DFT results

compound & symmetry & system & method & remark & result \\
\hline
CuZn2AlSe4 & I-42m & Zn vacancy & r2SCAN with HSE06 band edges & further charges may be stable & transition level above valence band (-1/-2) 0.86 eV; transition level below conduction band (-1/-2) 1.37 eV \\
Ba$_2$P$_2$S$_6$ (barium hexathiodiphosphate(IV)) & P2$_1$/c, no. 14 & $\mathrm{N_{S}}$, site 4e at 0.14 0.21 0.96 & HSE06 & - & transition level above valence band (+1/0) 1.00 eV; transition level below conduction band (+1/0) 3.30 eV; transition level above valence band (0/-1) 1.32 eV; transition level below conduction band (0/-1) 2.98 eV \\